Computed values

a-InGaZnO$_{4}$ (cooling rate 270 K/ps), Ga atom (bonded to 4 O at 1.87 to 1.93 Å), defect-free, quenched sample 8 by LAK on r²SCAN geometries (remark: such values missed their lab check; a learned potential made the glass) -> quadrupole coupling C_Q of ⁷¹Ga -24.2 MHz